{"formula": "Nb2RuSi2", "sg": "P4/mbm", "xc": "r2SCAN meta-GGA", "reflectance (450 nm) [%]": 55, "reflectance (550 nm) [%]": 53, "reflectance (633 nm) [%]": 52, "reflectance (650 nm) [%]": 52}
{"formula": "Ba2PdAgAl6", "sg": "R-3m", "xc": "r2SCAN meta-GGA", "reflectance (450 nm) [%]": 56, "reflectance (550 nm) [%]": 56, "reflectance (633 nm) [%]": 55, "reflectance (650 nm) [%]": 55}
{"formula": "Y2AgAl", "sg": "P4/mmm", "xc": "r2SCAN meta-GGA", "reflectance (450 nm) [%]": 44, "reflectance (550 nm) [%]": 49, "reflectance (633 nm) [%]": 52, "reflectance (650 nm) [%]": 52}
{"formula": "BaRuIrP2", "sg": "I-4m2", "xc": "r2SCAN meta-GGA", "reflectance (450 nm) [%]": 35, "reflectance (550 nm) [%]": 43, "reflectance (633 nm) [%]": 47, "reflectance (650 nm) [%]": 47}
{"formula": "ordered Mg0.75Zn0.25Pt3", "sg": "P4/mmm", "xc": "r2SCAN meta-GGA", "reflectance (450 nm) [%]": 66, "reflectance (550 nm) [%]": 67, "reflectance (633 nm) [%]": 63, "reflectance (650 nm) [%]": 64}
{"formula": "Y2Pd2Cu", "sg": "C2/m", "xc": "r2SCAN meta-GGA", "reflectance (450 nm) [%]": 45, "reflectance (550 nm) [%]": 50, "reflectance (633 nm) [%]": 52, "reflectance (650 nm) [%]": 53}
{"formula": "MgMnB4", "sg": "Cmmm", "xc": "r2SCAN meta-GGA", "reflectance (450 nm) [%]": 45, "reflectance (550 nm) [%]": 50, "reflectance (633 nm) [%]": 47, "reflectance (650 nm) [%]": 47}
{"formula": "La4As2PTe", "sg": "P2/m", "xc": "r2SCAN+rVV10", "reflectance (450 nm) [%]": 32, "reflectance (550 nm) [%]": 31, "reflectance (633 nm) [%]": 31, "reflectance (650 nm) [%]": 31}
{"formula": "Mg2Ag2Bi", "sg": "P4/mbm", "xc": "r2SCAN meta-GGA", "reflectance (450 nm) [%]": 75, "reflectance (550 nm) [%]": 79, "reflectance (633 nm) [%]": 77, "reflectance (650 nm) [%]": 76}
{"formula": "BaAu2Sn2", "sg": "P4/nmm", "xc": "r2SCAN meta-GGA", "reflectance (450 nm) [%]": 49, "reflectance (550 nm) [%]": 50, "reflectance (633 nm) [%]": 55, "reflectance (650 nm) [%]": 55}
{"formula": "ScHfPt4Al2", "sg": "P-6m2", "xc": "r2SCAN meta-GGA", "reflectance (450 nm) [%]": 42, "reflectance (550 nm) [%]": 38, "reflectance (633 nm) [%]": 46, "reflectance (650 nm) [%]": 47}
{"formula": "AcNiZn", "sg": "P-6m2", "xc": "r2SCAN meta-GGA", "reflectance (450 nm) [%]": 67, "reflectance (550 nm) [%]": 62, "reflectance (633 nm) [%]": 66, "reflectance (650 nm) [%]": 66}
{"formula": "ScTiGa", "sg": "P4/nmm", "xc": "r2SCAN meta-GGA", "reflectance (450 nm) [%]": 49, "reflectance (550 nm) [%]": 47, "reflectance (633 nm) [%]": 55, "reflectance (650 nm) [%]": 57}
{"formula": "YMgCu2", "sg": "Fm-3m", "xc": "r2SCAN meta-GGA", "reflectance (450 nm) [%]": 25, "reflectance (550 nm) [%]": 55, "reflectance (633 nm) [%]": 71, "reflectance (650 nm) [%]": 72}
{"formula": "Cu5Au2Ga2", "sg": "P-1", "xc": "r2SCAN meta-GGA", "reflectance (450 nm) [%]": 61, "reflectance (550 nm) [%]": 68, "reflectance (633 nm) [%]": 70, "reflectance (650 nm) [%]": 71}
{"formula": "V2MoFe", "sg": "P4/mmm", "xc": "r2SCAN meta-GGA", "reflectance (450 nm) [%]": 57, "reflectance (550 nm) [%]": 59, "reflectance (633 nm) [%]": 58, "reflectance (650 nm) [%]": 59}